Calculated properties

When CoMnS4 (P2_1/c) is calculated with r²SCAN, the shear modulus is 82.9 GPa, the E is 197 GPa, the Poisson's coefficient ν is 0.19, the D_calc is 4.69 g/cm^3, the incompressibility K is 105 GPa and the Ranganathan–Ostoja-Starzewski anisotropy index is 0.13.
We ran r²SCAN on La2Pd5Sn3 (Ibam) and found that its La 5d orbital occupancy per atom is 1.9, its E_F-referenced center of mass of the occupied La 5d partial DOS is -2.41 eV, its La 4f orbital occupancy per atom is 0.2, its E_F-referenced center of mass of the occupied La 4f partial DOS is -1.93 eV, its Pd 4d orbital occupancy per atom is 9.3 and its E_F-referenced center of mass of the occupied Pd 4d partial DOS is -3.17 eV.
We ran r²SCAN on Bi6Cr5Se16 (P-1) and found that its unsigned on-site spin magnetic moment (Cr, w/ SOC) is 2.89 μB and its net spin moment with SOC is 14.98 μB per formula unit.
We ran r²SCAN+rVV10 on SrAu2Bi2 (I4/mmm) and found that its imaginary part of the interband dielectric function at 0.5 eV is 29, its imaginary part of the interband dielectric function at 0.75 eV is 22, its imaginary part of the interband dielectric function at 1 eV is 13, its imaginary part of the interband dielectric function at 1.25 eV is 9.9, its imaginary part of the interband dielectric function at 1.5 eV is 8.7 and its imaginary part of the interband dielectric function at 2 eV is 18.
We ran r²SCAN on Mg2MnN3 (Cmc2_1) and found that its volume is 12 A^3/atom.
We ran r²SCAN on Sr2LaZn2 (P4/mbm) (remark: metallic, and in good metals electrons carry most of the heat) and found that its K/G is 1.73, its longitudinal elastic wave velocity (v_l) is 3.36 km/s, its speed of sound (transverse waves) is 1.92 km/s, its average sound velocity is 2.13 km/s, its characteristic Debye temperature Θ is 199 K and its minimal lattice thermal conductivity (k_min) is 0.39 W/m·K.
When Cu(CO)(HSO4) (P2_1/c) is calculated with r²SCAN + SOC, the valence-band spin splitting is 0.00 meV, the valence-band spin-splitting coefficient α is 0.00 eV Å, the spin-orbit-induced spin splitting in the conduction band is 0.00 meV and the linear spin-splitting coefficient of the conduction band is 0.00 eV Å.
We ran HSE on NaNi2H3S2O10 (C2/m) and found that its max. abs. magnetic moment per Ni atom (within atomic spheres) is 1.72 μB.
When V2FeNiIr2Al2 (P-4m2) is calculated with r²SCAN, the magnetic moment on the vanadium atom is 0.50 μB and the magnetic moment on the nickel atom is 0.65 μB.
We ran r²SCAN on SrMnOS (Cmc2_1) and found that its formation energy relative to the convex hull is 4 meV atom⁻¹, its cohesive energy per atom is 4.89 eV per atom and its D_calc is 3.93 g/cm^3.
When PuOsB4 (Cmmm) is calculated with r²SCAN, the average net Bader charge per Pu atom is 1.55 e, the average net Bader charge per Os atom is -0.04 e and the average net Bader charge per B atom is -0.38 e.
We ran r²SCAN on Na2Ca3PaS6 (C2/m) and found that its electron effective mass m* is 1.50 m_e.
We ran r²SCAN on Sr2PdZn4Si3 (P-4m2) and found that its wavelength of the dip in R(λ) is 750 nm and its reflectance at the dip is 39 %.
When ScNiZn2 (F-43m) is calculated with r²SCAN, the heat of formation is -0.3 eV per atom.
When La2InSi2 (Pbam) is calculated with r²SCAN, the second-order elastic constant C11 is 84.3 GPa, the second-order elastic constant C12 is 38.0 GPa, the second-order elastic constant C13 is 48.2 GPa, the second-order elastic constant C22 is 106 GPa, the second-order elastic constant C23 is 54.0 GPa and the second-order elastic constant C33 is 116 GPa.
We ran r²SCAN on Sc2NiRh (P4/mmm) and found that its V_zz(Sc) is -1.30 ×10²¹ V/m², its Sc quadrupolar asymmetry parameter η_Q is 0.43, its Sc quadrupolar coupling constant C_Q (absolute value) is 6.90 MHz, its highest-frequency Sc NQR line is 1.45 MHz, its V_zz(Ni) is -0.07 ×10²¹ V/m² and its Ni quadrupolar asymmetry parameter η_Q is 0.00.
We ran r²SCAN on Na4CrRh3S8 (R-3m) and found that its energy separation to the next valence band of the same spin is 0.02 eV.
We ran r²SCAN+rVV10 on Ba6AuAs2P (P2_1/c) and found that its computed min. direct gap is 0.13 eV and its bandgap calculated with spin–orbit coupling (SOC) is 0.11 eV.
When MgV6O5F19 (P1) is calculated with HSE, the computed E_g is 3.0 eV.
When Ba3Fe2IrO9 (P6_3mc) is calculated with HSE, the max. abs. magnetic moment per Fe atom (within atomic spheres) is 3.90 μB, the max. abs. magnetic moment per Ir atom (within atomic spheres) is 1.22 μB and the max. abs. magnetic moment per O atom (within atomic spheres) is 0.27 μB.
We ran r²SCAN on Y2FeCo3Si4 (P-4m2) and found that its unscreened Drude plasma frequency ħω_p is 3.67 eV, its minimum unscreened plasma energy over polarizations is 3.32 eV, its lowest-energy plasmon is 17.30 eV, its quasi-static Q_LSPR (−ε_1/ε_2) at 633 nm is 0.13, its solar energy absorption of an opaque layer is 47 % and its T_lum (film thickness 10 nm) is 40 %.
When Ta2Nb5Mo (I4/mmm) is calculated with r²SCAN (remark: metallic, and in good metals electrons carry most of the heat), the K/G is 6.67, the longitudinal elastic wave velocity (v_l) is 4.61 km/s, the speed of sound (transverse waves) is 1.63 km/s, the average sound velocity is 1.85 km/s, the characteristic Debye temperature Θ is 212 K and the minimal lattice thermal conductivity (k_min) is 0.65 W/m·K.
We ran r²SCAN+U on CuCoV4O12 (P1) and found that its K/G is 2.11, its longitudinal elastic wave velocity (v_l) is 5.57 km/s, its speed of sound (transverse waves) is 3.00 km/s, its average sound velocity is 3.35 km/s, its characteristic Debye temperature Θ is 423 K and its minimal lattice thermal conductivity (k_min) is 1.2 W/m·K.
We ran r²SCAN on Ca2CoPdN (P4/mmm) and found that its ρ × λ (worst axis) is 171 ×10⁻¹⁶ Ω m².
When tetragonal cesium azide is calculated with HSE, the computed E_g is 5.5 eV.
When LiRhSnO4 (Imma) is calculated with r²SCAN, the K/G is 1.91, the longitudinal elastic wave velocity (v_l) is 5.79 km/s, the speed of sound (transverse waves) is 3.22 km/s, the average sound velocity is 3.58 km/s, the characteristic Debye temperature Θ is 470 K and the minimal lattice thermal conductivity (k_min) is 1.3 W/m·K.
We ran r²SCAN on RbGdP4O12 (P2_1/c) and found that its magnetic moment on the gadolinium atom is 6.88 μB.
When Li2YBiTe4 (P2/m) is calculated with r²SCAN+rVV10, the formation energy relative to the convex hull is 10 meV atom⁻¹, the cohesive energy per atom is 3.58 eV per atom, the D_calc is 5.90 g/cm^3 and the formation energy with SOC is -1.023 eV per atom.
We ran r²SCAN on bismuth(III) arsenate (I4_1/amd) and found that its nearest-neighbour As–O distance is 1.69 Å and its nearest-neighbour Bi–O distance is 2.40 Å.
When BaMg3Al2 (C2/m) is calculated with r²SCAN, the shear modulus is 21.6 GPa, the E is 54.4 GPa, the Poisson's coefficient ν is 0.26, the D_calc is 2.70 g/cm^3, the incompressibility K is 37.2 GPa and the Ranganathan–Ostoja-Starzewski anisotropy index is 1.1.
When LaCuSnSe3 (Cmcm) is calculated with r²SCAN+rVV10 shifted to the HSE06 gap, the n (E ∥ a, λ = 589 nm) is 4.12, the refractive index for 589 nm light polarised parallel to the b-axis is 3.91 and the refractive index n_c at 589 nm is 3.57.
We ran r²SCAN on YMg3Pd2 (Immm) and found that its unscreened Drude plasma frequency ħω_p is 4.09 eV, its minimum unscreened plasma energy over polarizations is 3.07 eV, its lowest-energy plasmon is 10.38 eV, its quasi-static Q_LSPR (−ε_1/ε_2) at 633 nm is 0.82, its solar energy absorption of an opaque layer is 28 % and its T_lum (film thickness 10 nm) is 34 %.